DFT results

Crystal	Space group	Case	Functional	Result
rhombohedral Hg5SSeTe3	R3m, no. 160	under biaxial strain of +1.6% in the (0001) plane, other dimensions fixed	r2SCAN	nearest-neighbor distance averaged over all atoms 2.740 angstrom; shortest Te–neighbor distance in the first coordination shell 2.834 angstrom; largest Te–ligand distance in the first coordination shell 2.863 angstrom
triclinic C$_{8}$H$_{6}$O$_{4}$	P$\bar{1}$	at 1 GPa	PBEsol0	theoretical bandgap 4.2 eV
CaCu2GeSe4	I-4	-	HSE06	atomic volume 25 Å3/atom
C8H18N2Te4	C2/m	at 2 GPa	rVV10	average electron effective mass 0.97 m_e
orthorhombic Sc$_{4}$PAsBi$_{2}$	Cmmm	P2/m order with 62% unlike pairs	PET-MAD-S 1.6 (machine-learned potential)	E − E(P2/m order, 46% unlike pairs) 130.2 meV per atom
Ga4Al3As7	R3	-	PBEsol	formation enthalpy -0.4 eV/atom
Zr2TiCrN4	Imma	-	r2SCAN	formation enthalpy -1.6 eV/atom
Nb3Mn2Ag	P4/mmm	-	r2SCAN	lowest optical phonon frequency at Γ (imaginary shown as negative) 75.80 1/cm